DFT results

| Formula | Space group | observed | Method | Remark | Compression modulus [GPa] |
|---|---|---|---|---|---|
| KHI2 | R-3m, rhombohedral | - | SevenNet-0 (machine-learned potential) | doubtful: it relaxed to a cell whose proportions differ from the given one's by over 8% | 6 |
| SrLa2AlN | P4/mmm, tetragonal | - | MACE-MPA-0 (machine-learned potential) | - | 58 |
| K2CdFCl3 | Immm, orthorhombic | - | hybrid DFT (HSE06) | - | 27 |
| BaSrSn | P4/nmm, tetragonal | - | DFT-PBEsol | - | 24 |
| K2NaH2F | Cmcm | - | DFT-PBEsol | - | 23 |
| W3Ag | Immm, orthorhombic | - | PET-OMat-S (machine-learned potential) | - | 231 |
| cubic double perovskite Sr2MnTeO6 | - | - | HSE12s | not the ground state | 142 |
| Pd2Ag3 | R-3m, rhombohedral | - | PET-OMat-S (machine-learned potential) | - | 115 |
| CsKScInCl6 | R3, rhombohedral | - | MACE-MPA-0 (machine-learned potential) | - | 16 |
| cotunnite-type CaF2 | - | bulk modulus 74.5 GPa (PbCl2 type) | DFT-PBEsol | - | 80 |
| Al3P2As | P-4m2 | - | PET-OMat-S+D3(BJ) (machine-learned potential) | - | 83 |
| Ni2AgCuIn2 | P3m1, trigonal | - | DFT-PBEsol | - | 133 |
| TaMo2N | C2/m, monoclinic | - | hybrid DFT (HSE06) | - | 307 |
| Sc2SbO2 | I4/mmm | - | DFT-PBEsol | - | 90 |
| LaPtGe3 | I4mm, tetragonal | - | hybrid DFT (HSE06) | - | 107 |
| SrMgSi3 | I-4m2 | - | DFT-PBEsol | - | 57 |
| NaBeSb | P-6m2, hexagonal | - | DFT-PBEsol | - | 36 |
| ordered Hf1.5Ti0.5Rh | P4mm, tetragonal | - | hybrid DFT (HSE06) | - | 160 |
| RaMgBiH | P3m1 | - | DFT-PBEsol | - | 32 |
| ordered CoPSe0.25S0.75 | R3, rhombohedral | - | PBEsol+U | - | 162 |
| CsKS | P4/nmm, tetragonal | - | PET-OMAD-S (machine-learned potential) | - | 18 |
| Ba4N2FCl | R-3m | - | PBEsol0 | - | 51 |
| CaNiPdSi2 | I-4m2 | - | hybrid DFT (HSE06) | - | 112 |
| ordered Sr0.5Ca0.5Se2 | P2/c, monoclinic | - | HSEsol | - | 42 |
| SbAlPAs | Cc, monoclinic | - | DFT-PBEsol | - | 45 |
| ordered Hf0.5Zr0.5TaSi | Fmm2, orthorhombic | - | PET-MAD-S 1.6 (machine-learned potential) | - | 150 |
| Cs2TeBr3Cl3 | Cm, monoclinic | - | HSE12 | - | 8 |
| GaAsSSe3 | P1, triclinic | - | PET-MAD-S 1.6 (machine-learned potential) | - | 21 |
| RhGa2 | I4/mcm | - | hybrid DFT (HSE06) | doubtful | 136 |
| PbCd3Se2Te2 | Cm, monoclinic | - | DFT (r2SCAN) | - | 30 |
| K2CdBrCl3 | Cm, monoclinic | - | PET-OMAD-S (machine-learned potential) | - | 17 |
| Ti3Te2Se | R32, rhombohedral | - | hybrid DFT (HSE06) | - | 109 |